DFT results

DFT-r2SCAN predicts that Eu5Ru2O12 (C2/m) has a density of 7.30 g/cm³, an energy above competing phases of -6 meV/atom and a cohesive energy of 5.57 eV/atom. r2SCAN+rVV10 predicts that CdZn4Se5 (I-4) has a density of 5.43 g/cm³, an energy above competing phases of 5 meV/atom and a cohesive energy of 2.96 eV/atom. vdW-DF-cx gives Si2Te (Cmcm) a density of 4.02 g/cm³, an energy above competing phases of 43 meV/atom and a states at Fermi level of 0.19 per eV per atom. DFT-r2SCAN predicts that LaFe$_{2}$Al$_{10}$ (Cmcm) has a density of 4.17 g/cm³, an energy above competing phases of 8 meV/atom, a cohesive energy of 4.07 eV/atom and a states at Fermi level of 0.43 per eV per atom. DFT-r2SCAN predicts that NiAuIn2 (Fm-3m) has a density of 11.47 g/cm³, an energy above competing phases of 231 meV/atom, a cohesive energy of 3.24 eV/atom and a states at Fermi level of 0.30 per eV per atom. DFT-r2SCAN predicts that TiMnPt$_{2}$ (P4/mmm) has a density of 13.57 g/cm³, an energy above competing phases of 5 meV/atom, a cohesive energy of 5.70 eV/atom and a states at Fermi level of 0.38 per eV per atom. DFT-r2SCAN predicts that Pd$_{12}$InBi$_{3}$ (P4/mmm) has a density of 12.38 g/cm³, an energy above competing phases of 10 meV/atom, a cohesive energy of 3.94 eV/atom and a states at Fermi level of 0.48 per eV per atom. r2SCAN+U gives double perovskite NiMnSc$_{2}$O$_{6}$ a density of 5.05 g/cm³ and an energy above competing phases of 22 meV/atom.